Simulation summary

[r2SCAN+rVV10] Si(100)-(2×1) slab fully F-capped at the dimers, one F per dimer atom, etch step (*Ge)2SiF2 + F(g) → (*Ge)SiF3 + *Ge• (F• breaking the Si-Ge back bond, from the Si side; once the site has reacted with 1 F2; Ge in place of two of the site's Si neighbours), in-plane supercell area: 1.18 nm2 (remark: the path was followed in a higher electronic state): change in zero-point energy from the separated reactants to the product = 0.07 eV
[r2SCAN+rVV10] adsorbate-free Si(001)-2×1 with one Sn atom on the nearest crystallographically similar top site not bonded to the site, reaction SiH2Cl2(g) → SiHCl2* + H* (dissociative adsorption) at the two atoms of one dimer (bare Si and bare Si), 2.36 nm² simulation cell (remark: this method missed its lab check on barriers): energy barrier measured from the adsorbed state = 0.31 eV, saddle-point energy relative to the separated reactants = -0.22 eV, energy barrier of the reverse step = 2.12 eV, ΔE‡_overall, largest rise from any state to a subsequent one = 0.31 eV
[HSE06 + Boltzmann transport with a constant relaxation time] hexagonal Ir3Mo [P6_3/mmc, No. 194], r2SCAN lattice parameters and atomic positions (remark: the same calculation in r2SCAN missed its lab check on Hall coefficients for a constant mean free path; a component's sign depends on the scattering that is assumed): ordinary low-field Hall coefficient RH for B ∥ a at 295 K (negative for electrons) = 1.68 ×10⁻¹⁰ m³/C, low-field ordinary Hall coefficient RH at 295 K for B ∥ c = 3.74 ×10⁻¹⁰ m³/C, directionally averaged low-field Hall coefficient R0 at T = 295 K = 2.37 ×10⁻¹⁰ m³/C
[rev-vdW-DF2//r2SCAN+rVV10] amorphous Al2O3 surface with an F coverage of 7.2 nm⁻², reaction Al* + 3 F* + 3 CH4(g) → Al vacancy + Al(CH3)3(g) + 3 HF(g) at a top Al atom (originally bonded to 2 O and 2 F), in-plane supercell area: 1.11 nm2 (remark: r2SCAN+rVV10 missed its lab check on which materials etch; one patch of a glass that a learned potential made; the surface is metastable, as it has a lower form): net reaction energy per atom removed = 8.49 eV
[DFT (LDA)] rutile (110) TiO2/GeO2 SL, repeating sequence of 2 then 2 cation planes, unstressed cell (remark: not checked against measurements): formation energy from 0.5 rutile TiO2 and 0.5 rutile GeO2 = 24.4 meV per formula unit
[harmonic transition-state theory on rev-vdW-DF2] reaction MoH2(cyclo[CCHCHCHCH])(Cp)* → MoH2(Cp)* + cyclo[CCHCHCHCH]* on Mo(321) (remark: this method missed its lab check on barriers): log10 of the rate constant of the forward reaction in s⁻¹ at 200 °C = 8.2, log10 of the rate constant of the forward reaction in s⁻¹ at 300 °C = 9.0, log10 of the rate constant of the forward reaction in s⁻¹ at 400 °C = 9.6, log10 of the backward rate constant in site⁻¹ s⁻¹ at 300 °C and unit coverages = 5.1
[HSE06 on r2SCAN geometries] amorphous indium gallium zinc oxide with an atomic ratio of In:Ga:Zn = 3:1:2, In atom (bonded to 5 O; 3.77 Å from the defect) at an O vacancy holding one H (charge +1; as H on metal; the missing O was bonded to 3 In and 1 Zn; nearest metals Zn at 2.0 Å, In at 2.2 Å, In at 2.5 Å, In at 2.5 Å and In at 3.6 Å) (remark: such values missed their lab check, which had only other elements; a learned potential made the glass): ¹¹⁵In quadrupole coupling C_Q (eQV_zz/h) = 337 MHz
[DFT-HSE06] cubic lanthana [Ia-3, No. 206], H_{i} defect (remark: this charge state isn't settled): nearest-neighbor H-O distance (charge state +1) = 0.97 Å, nearest-neighbor H-La distance (charge state -1) = 2.44 Å
[BEEF-vdW on rescaled rev-vdW-DF2 geometries] Ru(0001) with one top-layer Ru atom replaced by Sb (remark: the same calculation in rev-vdW-DF2 missed its lab check on pure metals): substitution energy of Sb for Ru (Sb referenced to gas-phase SbH3 minus 3/2 H2, Ru to solid Ru) = -3.05 eV, ΔE_seg (this site minus the equivalent site at 4.2 Å depth) = -2.54 eV
[transition-state theory on optB88-vdW//r2SCAN+rVV10] amorphous SiO2 with 4.1×10¹⁴ OH/cm², reaction O-H* + SiMe2Cl2 → O-SiMe2Cl* + HCl (SiMe2Cl2 = dichlorodimethylsilane), A = 1.45 nm², P = 10 Pa (remark: r2SCAN+rVV10 missed its lab check on sticking probabilities; one patch of a glass that a learned potential made; the adsorbed and transition states count from slightly different forms of the surface; the reference surface relaxed to a lower form; the slab has a lower form): common logarithm of the net per-site reaction rate in s⁻¹ at 150 °C, competition from other reactions ignored = -3.7, common logarithm of the net per-site reaction rate in s⁻¹ at 250 °C, competition from other reactions ignored = -3.1, common logarithm of the net per-site reaction rate in s⁻¹ at 350 °C, competition from other reactions ignored = -2.8, common logarithm of the net per-site reaction rate in s⁻¹ at 450 °C, competition from other reactions ignored = -2.5
[CCSD(T)//ωB97X-D3(BJ)] the gas-phase dissociative ionization e⁻ + InMe2 → InMe + CH3⁺ + 2 e⁻ (remark: not checked against measurements): thermochemical threshold Eth(0 K) = 10.83 eV
[r2SCAN+rVV10] wurtzite Al0.67Sc0.33N with Si on 6.25% of the cation sites and compensating vacancies on 2.08% of the cation sites, stress-free, one quasi-random Al28Sc16Si3N48 cell: κ⊥ (static, perpendicular to c, fixed strain) = 9.72, κ33 (static, fixed strain) = 13.17
[r2SCAN-D4//PBE0-D3(BJ)] gas-phase reaction W(NtBu)2(NEtMe)2 → W(NtBu)2(NEtMe) + NEtMe (remark: not checked against measurements): bond dissociation enthalpy (BDE) at 298 K = 333.7 kJ mol⁻¹
[transition-state theory on rev-vdW-DF2//r2SCAN+rVV10] model native oxide of W: a-WO3, 4.1 OH nm⁻², dimethylbis(methylcyclopentadienyl)hafnium adsorbed, 1.46 nm² periodic slab model (remark: not checked against measurements; one patch of a glass that a learned potential made): Arrhenius desorption activation energy of the intact molecule at 250 °C = 0.75 eV, log10 of the rate constant for non-dissociative desorption in s⁻¹ at 150 °C = 8.7, log10 of the rate constant for non-dissociative desorption in s⁻¹ at 250 °C = 10.5, log10 of the rate constant for non-dissociative desorption in s⁻¹ at 350 °C = 11.6, log10 of the rate constant for non-dissociative desorption in s⁻¹ at 450 °C = 12.4
[DFT-r2SCAN] tetragonal zirconium dioxide, Ir_{Zr} defect (remark: the spin is unsure): Ir local moment for q = +7 (PAW sphere) = 0.95 μ_B, Ir local moment for q = +5 (PAW sphere) = 0.92 μ_B, Ir local moment for q = +2 (PAW sphere) = 1.61 μ_B, Ir local moment for q = 0 (PAW sphere) = 0.72 μ_B
[scalar-relativistic MP2] an isolated pair of neutral P and Cd atoms, lowest electronic state found, classical scattering by the repulsive part of the potential, by centre-of-mass energy (remark: not checked against measurements): σMT(E = 100 eV) = 3.80 Å², σMT(E = 300 eV) = 2.35 Å²
[r2SCAN+rVV10] polar orthorhombic (Pca21) ZrO2 with uncompensated vacancies on 1.56% of the O sites, (111) film at 0% biaxial strain, Zr32O63 cell, single domain, axis 1 the long one and 3 along the polarization as counted from fluorite (remark: not checked against measurements): C44 = 87 GPa, C55 = 90 GPa, C66 = 127 GPa
[scalar-relativistic r2SCAN] strontium–tungsten neutral-atom pair in isolation, lowest-energy spin-unrestricted solution found: ⟨S²⟩(R = 2.4 Å) = 6.35, ⟨S²⟩(R = 2.6 Å) = 12.04, ⟨S²⟩(R = 2.8 Å) = 12.03
[ωB97M-V//ωB97X-D3(BJ)] gaseous Ga(OtBu), name: (tert-butoxo)gallium (remark: not checked against measurements): adiabatic ionization potential = 8.78 eV
[optB88-vdW//r2SCAN+rVV10] bare W(110) surface, reaction Ta(NMe2)5 → Ta(NMe2)4* + NMe2* (Ta(NMe2)5 = pentakis(dimethylamido)tantalum) at a full inhibitor layer of butanethiol (bound by BuSH → C4H9* + S* + ½ H2; 2.7 per nm²), less one molecule per cell,, 1.48 nm² periodic slab model (remark: not checked against measurements; from a constrained structure, not a true saddle; the inhibitors move aside, over an unknown barrier): ETS − E(separated reactants) = -0.22 eV, reaction barrier from the adsorbed state = 1.23 eV, ΔETS = ETS(with inhibitor) − ETS(without inhibitor), best site on each surface = 1.73 eV
[DFT-r2SCAN] tetragonal molybdenum disilicide [I4/mmm, No. 139], ruthenium diffusing by the vacancy mechanism, on the Mo sublattice, in a pair with one Mo vacancy: Bader charge on Ru in the most stable configuration = -0.76 e, magnetic moment of Ru in the lowest-energy state = 0.0 μ_B, ground-state relaxation volume = -5.3 Å³, shortest Ru–Si interatomic distance in the most stable configuration = 2.59 Å, shortest Ru–Mo interatomic distance in the most stable configuration = 3.16 Å
[HISS + one-dimensional multiphonon theory with HSE06 coupling] 4H-SiC [P63mc], O on C's site next to a vacancy of Si, on the hexagonal site of C and the quasi-cubic site of Si, net spin 1 μB at charge -1 and 0 μB at charge -2 (remark: such values missed their lab check badly, and real capture can be far faster): direct nonradiative multiphonon electron capture cross section at T = 300 K, initial charge state -1 = 2e-19 cm²
[CCSD(T)//ωB97X-D3(BJ)] gas-phase dissociative ionization e⁻ + AsH2(NEt2) → AsH(NEt2)⁺ + H + 2 e⁻ (remark: not checked against measurements): thermochemical threshold Eth(0 K) = 9.32 eV
[transition-state theory on PBE0-D3(BJ)] gas-phase reaction Al(NiPr2)3 → AlH(NiPr2)2 + iPrN=CMe2 (remark: not checked against measurements): log10 of the high-pressure-limit unimolecular rate constant k∞ in s⁻¹ at 200 °C = -2.4, log10 of the high-pressure-limit unimolecular rate constant k∞ in s⁻¹ at 300 °C = 0.2, log10 of the high-pressure-limit unimolecular rate constant k∞ in s⁻¹ at 400 °C = 2.1